Simulation summary

| formula | case | method | remark | result |
|---|---|---|---|---|
| rearranged form of amorphous SiO2 with free OH, then modified (added HCl: 2.8 per nm²) | recoil ejection of HCl from the surface, kick along the outward normal to the group HCl as a whole, which has no covalent bonds to the surface and whose Cl lies 1.35 Å below the highest atom, 1.45 nm² cell at 0 K | HSE06 on r2SCAN geometries | not checked against measurements; a learned potential made the glass | energy required to fully detach neutral HCl without re-optimisation of either fragment 0.59 eV |
| InGaZnO4 (amorphous, low density, 4.75 g/cm³) | O atom (neighbours Ga at 1.84 Å (which has 4 O), In at 2.17 Å (6 O), In at 2.19 Å (3 O); 2.91 Å from the defect) at an O vacancy holding one H (charge 0; as H on metal; the missing O was bonded to 2 In and 1 Zn; nearest metals In at 2.1 Å, Zn at 2.2 Å, In at 2.4 Å, Ga at 3.1 Å and Ga at 3.8 Å) | r2SCAN | not checked against measurements; a learned potential made the glass; it may ionize in a larger cell; this form is never the stable one in HSE06 | ¹⁷O isotropic hyperfine coupling constant -121 MHz; ¹⁷O hyperfine tensor eigenvalue closest to zero -113 MHz; principal value of A(¹⁷O) with the second-largest magnitude -113 MHz; largest-magnitude principal value of the ¹⁷O hyperfine tensor -136 MHz |